Calculations on AsCaHSr (Pmmm) with DFT (PBEsol) yield a ρ of 3.594 g/cm³, a mean NN distance of 2.602 angstrom, an average distance from Sr to its 2 nearest neighbors of 2.409 angstrom and an average distance from Ca to its 2 nearest neighbors of 2.476 angstrom. Calculations on Cl3Eu2F (Pn-3m) with DFT (PBEsol) yield a ρ of 4.910 g/cm³, a mean NN distance of 2.867 angstrom, a cell length a of 6.622 angstrom, an average distance from F to its 4 nearest neighbors of 2.867 angstrom and an average distance from Cl to its 4 nearest neighbors of 2.867 angstrom. Calculations on AlBMg3S6 (Pmn2_1) with DFT (PBE) yield a ρ of 2.309 g/cm³, a mean NN distance of 2.170 angstrom, a cell length a of 10.91 angstrom, a lattice parameter b of 5.955 angstrom, a cell length c of 6.707 angstrom and an average distance from B to its 3 nearest neighbors of 1.841 angstrom. Calculations on Ag2Cu2In4Ni3Pd5 (Cm) with DFT (PBEsol) yield a ρ of 10.54 g/cm³, a mean NN distance of 2.663 angstrom, a cell length a of 11.01 angstrom, a lattice parameter b of 8.948 angstrom, a cell length c of 5.562 angstrom and a conventional unit-cell parameter β of 119.8 °. With DFT (PBE), we obtain for Ag3Br4Cu (P-43m) a ρ of 5.025 g/cm³, a mean NN distance of 2.577 angstrom, a cell length a of 6.158 angstrom, an average distance from Ag to its 4 nearest neighbors of 2.733 angstrom and an average distance from Cu to its 4 nearest neighbors of 2.484 angstrom. With DFT (PBE), we obtain for Cl12Cs3KTa2 (P-4m2) a ρ of 3.521 g/cm³, a mean NN distance of 2.704 angstrom, a cell length a of 7.426 angstrom, a cell length c of 10.48 angstrom, an average distance from Cs to its 12 nearest neighbors of 3.731 angstrom and an average distance from K to its 12 nearest neighbors of 3.670 angstrom. With DFT (PBEsol), we obtain for C3Cd2MgN6 (C2/m) a ρ of 4.149 g/cm³, a mean NN distance of 1.502 angstrom, a cell length a of 5.957 angstrom, a lattice parameter b of 10.31 angstrom, a cell length c of 5.195 angstrom and a conventional unit-cell parameter β of 112.2 °. With DFT (PBEsol), we obtain for CdGa2In2MgO8 (Pm) a ρ of 6.133 g/cm³, a mean NN distance of 2.009 angstrom, a cell length a of 5.850 angstrom, a lattice parameter b of 3.354 angstrom, a cell length c of 8.962 angstrom and a conventional unit-cell parameter β of 102.6 °. With DFT (r2SCAN), we obtain for Na6ZnSe3S (P63mc) a ρ of 3.040 g/cm³, a mean NN distance of 2.648 angstrom, a cell length a of 9.217 angstrom, a cell length c of 7.013 angstrom, an average distance from Se to the nearest atom of 2.480 angstrom and an average distance from S to the nearest atom of 2.354 angstrom. With r2SCAN+D3(BJ), we obtain for MoS12W3 (P4) a ρ of 4.498 g/cm³, a mean NN distance of 2.176 angstrom, a cell length a of 5.792 angstrom, a cell length c of 11.36 angstrom, an average distance from W to its 5 nearest neighbors of 2.287 angstrom and an average distance from Mo to its 5 nearest neighbors of 2.294 angstrom. Calculations on CuNi5O8 (F-43m) with DFT (PBEsol) yield a ρ of 6.184 g/cm³, a mean NN distance of 1.907 angstrom, a cell length a of 8.046 angstrom, an average distance from Ni to its 4 nearest neighbors of 1.912 angstrom and an average distance from Cu to its 4 nearest neighbors of 1.925 angstrom. Calculations on Mg2TeS (P4/mmm) with DFT (PBEsol) yield a ρ of 3.957 g/cm³, a mean NN distance of 2.782 angstrom, an average distance from Te to its 6 nearest neighbors of 2.796 angstrom and an average distance from S to its 6 nearest neighbors of 2.796 angstrom.